Computed values

[TASK] N on O's site near the interface of amorphous Al2O3 on amorphous InGaZnO4, 2.7 Å into the amorphous Al2O3 from interface 1 (remark: one site in one model; includes a wider rearrangement of the stack; an unsure charge correction; its depth differs with its charge; the same calculation in HSE06 missed its lab check): +5/+4 trap level above the valence band edge of amorphous InGaZnO4 = 0.70 eV, +4/-1 trap level above the valence band edge of amorphous InGaZnO4 = 0.86 eV